First-principles data

At the r2SCAN+rVV10 level, AlGe2Si2As (#156) shows a density of 3.86 g/cm^3, an energy relative to competing phases of 58 meV per atom and a cohesive energy (E_coh) of 4.24 eV per atom. According to r²SCAN, Cs2LiPO4 (#36) has a density of 4.31 g/cm^3, an energy relative to competing phases of -20 meV per atom and a cohesive energy (E_coh) of 4.66 eV per atom. At the r²SCAN level, Ag2InBSe4 (I-4) shows a computed min. direct gap of 1.09 eV. According to r2SCAN, Reuss's bound at 300 K, La3Se4 (#220) has a r2SCAN Reuss-averaged bulk modulus at 300 K of 62.4 GPa. At the r²SCAN level, Zr3NbN4 (#12) shows a formation energy from the elements of -1.74 eV per atom. At the r2SCAN+rVV10 level, Na2MgBi2 (#129) shows a magnetization M of 0.00 μB per atom. At the Boltzmann equation in PET-MAD, on a structure that the potential relaxed and DFT didn't level, NaGa2ON (R3m) (temperature: 300) shows a wave-like tunneling fraction of κL at 300 K from the Boltzmann transport equation with a machine learning potential of 2.17 %, a fractional four-phonon scattering rate Γ4/Γ_tot of heat-carrying phonons at 300 K from the Boltzmann transport equation (BTE) using an ML interatomic potential of 10.1 %, a MFP below which phonons contribute 50% of κ_lat at 300 K (ML potential, BTE) of 14.1 nm, a phonon thermal conductivity along a at 300 K from the BTE with MLIP force constants of 9.13 W/mK, a bb component of the lattice thermal conductivity tensor at 300 K (BTE with MLIP force constants) of 9.13 W/mK and a lattice thermal conductivity along the c axis at 300 K (BTE, MLIP) of 3.16 W/mK. According to r2SCAN+rVV10, Cs4Si4Te3Se7 (#198) has a modulus of elasticity in shear of 4 GPa and a Young modulus of 12 GPa. According to r²SCAN, Mg2W3O8 (P63mc) has an average volume per atom of 11.0 Å³/atom. According to r²SCAN, ScZr4B4C3 (#164) has an average volume per atom of 11.7 Å³/atom. According to r²SCAN, KAg3Au2 (#65) has a computed VBM–CBM gap of 0.00 eV. At the r²SCAN level, a DyNiB4(0 2 1) slab (#55) (NSP calculation) shows a specific surface energy of 2.09 J m⁻². According to r²SCAN, Zn2TiNbO6 (#148) has a computed VBM–CBM gap of 1.76 eV. At the r²SCAN level, Sr7Ru3O13 (P4/mmm) shows a formation energy from the elements of -2.40 eV per atom. According to r2SCAN+rVV10, a CsInBiSb3(1 0 3) slab (#62) has a specific surface energy of 0.50 J m⁻². At the r²SCAN level, HfZrRh2Sb2 (#115) shows a density of 9.64 g/cm^3, an energy relative to competing phases of 0 meV per atom and a cohesive energy (E_coh) of 5.77 eV per atom.